DFT results

r2SCAN gives ordered BeSiAs1.5P0.5 (space group C2, monoclinic) (absolute temperature 600 K) a percentage ratio of third-order to harmonic forces under classical thermal sampling of 21, a percent 4-phonon contribution to τ⁻¹ of heat-carrying phonons of 15 and an off-diagonal contribution to lattice thermal conductivity in percent of 0.00.